tetragonal ReCr2O6 (P42/mnm), (101)-oriented surface, t_film = 8.0 Å / r2SCAN+rVV10 / electron affinity (EA): 4.2 eV
FeCoSi (P-62m) / r²SCAN (remark: without LO-TO splitting) / maximum zone-center phonon frequency (no LO-TO splitting): 493 cm⁻¹
tetragonal Co5Ni4 (I4/mmm), neutral vacancy on the Co sublattice (V_Co) (next to 8 Co and 4 Ni), cobalt-rich, 27 atoms/cell / N12 (remark: doubtful: it includes the strain energy of another functional's geometry) / formation enthalpy: 1.9 eV
trigonal MoRhCo2 (P3m1) / r²SCAN / magnetization M: 0.9 Bohr magnetons per atom